{"compound": "amorphous Fe50B26Co24", "method": "r2SCAN meta-GGA", "remark": "a learned potential made the glass", "isochoric specific heat capacity from harmonic phonons at 100 K [J g⁻¹ K⁻¹]": 0.228, "isochoric specific heat capacity from harmonic phonons at 150 K [J g⁻¹ K⁻¹]": 0.330, "isochoric specific heat capacity from harmonic phonons at 200 K [J g⁻¹ K⁻¹]": 0.394, "isochoric specific heat capacity from harmonic phonons at 250 K [J g⁻¹ K⁻¹]": 0.437, "isochoric specific heat capacity from harmonic phonons at 300 K [J g⁻¹ K⁻¹]": 0.465, "isochoric specific heat capacity from harmonic phonons at 400 K [J g⁻¹ K⁻¹]": 0.500}
{"compound": "amorphous Al76Ba12Sr12 oxynitride with 31% N", "method": "r2SCAN+rVV10", "remark": "a learned potential made the glass", "isochoric specific heat capacity from harmonic phonons at 100 K [J g⁻¹ K⁻¹]": 0.207, "isochoric specific heat capacity from harmonic phonons at 150 K [J g⁻¹ K⁻¹]": 0.325, "isochoric specific heat capacity from harmonic phonons at 200 K [J g⁻¹ K⁻¹]": 0.425, "isochoric specific heat capacity from harmonic phonons at 250 K [J g⁻¹ K⁻¹]": 0.507, "isochoric specific heat capacity from harmonic phonons at 300 K [J g⁻¹ K⁻¹]": 0.570, "isochoric specific heat capacity from harmonic phonons at 400 K [J g⁻¹ K⁻¹]": 0.657}
{"compound": "amorphous Al-Te-O (cation ratio Al:Te = 42:58)", "method": "r2SCAN+rVV10", "remark": "a learned potential made the glass", "isochoric specific heat capacity from harmonic phonons at 100 K [J g⁻¹ K⁻¹]": 0.193, "isochoric specific heat capacity from harmonic phonons at 150 K [J g⁻¹ K⁻¹]": 0.280, "isochoric specific heat capacity from harmonic phonons at 200 K [J g⁻¹ K⁻¹]": 0.350, "isochoric specific heat capacity from harmonic phonons at 250 K [J g⁻¹ K⁻¹]": 0.404, "isochoric specific heat capacity from harmonic phonons at 300 K [J g⁻¹ K⁻¹]": 0.446, "isochoric specific heat capacity from harmonic phonons at 400 K [J g⁻¹ K⁻¹]": 0.501}
{"compound": "amorphous Ge42Se58", "method": "r2SCAN+rVV10", "remark": "a learned potential made the glass", "isochoric specific heat capacity from harmonic phonons at 100 K [J g⁻¹ K⁻¹]": 0.225, "isochoric specific heat capacity from harmonic phonons at 150 K [J g⁻¹ K⁻¹]": 0.270, "isochoric specific heat capacity from harmonic phonons at 200 K [J g⁻¹ K⁻¹]": 0.292, "isochoric specific heat capacity from harmonic phonons at 250 K [J g⁻¹ K⁻¹]": 0.303, "isochoric specific heat capacity from harmonic phonons at 300 K [J g⁻¹ K⁻¹]": 0.310, "isochoric specific heat capacity from harmonic phonons at 400 K [J g⁻¹ K⁻¹]": 0.317}